Simulation summary

SCAN+rVV10 run on BAl3P2As2 (Pmm2) finished: effective mass of electrons = 0.36 m_e
PBEsol run on Mg2GeO4 (magnesium orthogermanate) (Imma) finished: effective mass of electrons = 0.32 m_e
r2SCAN+D4 run on BaCaOS (P63mc) finished: effective mass of electrons = 0.38 m_e
mBEEF run on Rb2PbCl6 (rubidium hexachloroplumbate) (P-3m1) finished: effective mass of electrons = 0.70 m_e
r²SCAN run on Cs4RbCuO2Se (P4/mmm) finished: effective mass of electrons = 0.54 m_e
r²SCAN run on AuBiO4 (gold bismuth oxide) (I-4) finished: effective mass of electrons = 0.54 m_e
SG4 run on Li2Ba2SbBi (P-6m2) finished: effective mass of electrons = 0.31 m_e
r2SCAN+D3(BJ) run on SrZnPtO4 (strontium zinc platinum oxide) (P2/m) finished: effective mass of electrons = 1.19 m_e
PBEsol run on BaSrLu2Se6 (Cm) finished: effective mass of electrons = 1.05 m_e
r²SCAN run on ZnY2O4 (zinc yttrium oxide) (Cmcm) finished: effective mass of electrons = 0.41 m_e
HSE06 run on AgSr2LaSe4 (P2/m) finished: effective mass of electrons = 0.46 m_e
PBEsol run on Ca4CdCuO6 (calcium cadmium copper oxide) (C2/m) finished: effective mass of electrons = 1.77 m_e
TASK run on Al2Se2ClBr (Cm) (remark: doubtful) finished: effective mass of electrons = 0.45 m_e
mTASK run on Sr2CaSnTe3Se (Pm) finished: effective mass of electrons = 0.33 m_e
HSE03 run on KCu3SSe (P3m1) finished: effective mass of electrons = 0.47 m_e
HSE06 run on RbAuSe2O8 (P-1) (remark: doubtful) finished: effective mass of electrons = 3.97 m_e
LDA run on Li-Hf-Ir-Sn compound LiHfIrSn (F-43m) finished: effective mass of electrons = 1.13 m_e
HSE06 run on Mg2Zn2Se3Te (R3m) finished: effective mass of electrons = 0.17 m_e
LAK run on RbCsI2Se6 (Pm) finished: effective mass of electrons = 0.40 m_e
vdW-DF3-opt2 run on Cd3Zn2STe4 (Cm) finished: effective mass of electrons = 0.06 m_e
HSE06 run on Ba3SiS5 (I4/mcm) finished: effective mass of electrons = 1.27 m_e
PBEsol run on Ba2HfZrN4 (I-4) finished: effective mass of electrons = 0.37 m_e
PBEsol+D3(BJ) run on RbLiZnSe2 (rubidium lithium zinc selenide) (I-4m2) finished: effective mass of electrons = 0.18 m_e
r²SCAN run on Al2Si2O7 (C2/m) finished: effective mass of electrons = 0.42 m_e
rSCAN run on CsTlGeCl5Br (Imm2) finished: effective mass of electrons = 0.54 m_e
r²SCAN run on InGaAl2O6 (indium gallium aluminum oxide) (R-3) finished: effective mass of electrons = 0.34 m_e
HSE06 run on ZnCdHgSe2Te (Cm) finished: effective mass of electrons = 0.06 m_e
HSE06 run on Sn4PbTe5 (tin lead telluride) (I4) finished: effective mass of electrons = 0.13 m_e
mTASK run on Rb2LiTeH (P4/mmm) finished: effective mass of electrons = 0.56 m_e
TASK run on Rb2TaNbO6 (rubidium tantalum niobium oxide) (R3m) finished: effective mass of electrons = 0.67 m_e
TASK run on TlPbGaF6 (thallium lead gallium fluoride) (P3) finished: effective mass of electrons = 0.81 m_e
optB88-vdW run on Ca2CdO3 (calcium cadmium oxide) (Immm) finished: effective mass of electrons = 0.35 m_e